Calculated properties

- o-HfO₂ in Pca2₁, C(O)-Ti(Hf), charge +1, spin 1/2, on the O site with 3 Hf at a mean 2.10 Å, about C1 symmetry, nucleus: O with 1 C at 1.41 Å, 2 Hf at 2.18 to 2.42 Å and 1 Ti at 2.20 Å, 1.41 Å from the atom with the most spin: DFT-HSE06 (remark: this charge is never the stable one; the electron may be partly the host's own) ¹⁷O isotropic hyperfine coupling constant -9.07 MHz, uniaxial hyperfine constant b of the oxygen-17 nucleus (A∥ = a + 2b) -14.2 MHz, nuclear quadrupole coupling constant of ¹⁷O -6.53 MHz, electric field gradient asymmetry parameter 0.30, net unpaired spin inside the atomic Voronoi polyhedron 0.087 electrons, l = 0 projected spin population in the atom's PAW sphere 0.001 electrons
- baddeleyite (ZrO₂), point defect Co(Zr), charge -2, spin 3/2, about C1 symmetry, nucleus: O with 3 Zr at 2.10 to 2.22 Å and 1 Co at 2.25 Å, 2.25 Å from the atom with the most spin: DD-PBE0 on HSE06 geometries ¹⁷O isotropic hyperfine coupling constant -8.92 MHz, uniaxial hyperfine constant b of the oxygen-17 nucleus (A∥ = a + 2b) -2.39 MHz, nuclear quadrupole coupling constant of ¹⁷O -0.43 MHz, net unpaired spin inside the atomic Voronoi polyhedron 0.031 electrons